[r2SCAN+rVV10] amorphous HfO2-ZrO2-SiO2 (20 mol% ZrO2 and 13 mol% SiO2, balance HfO2) (remark: a learned potential made the glass): harmonic cV at 500 K = 0.379 J/g·K, harmonic cV at 600 K = 0.393 J/g·K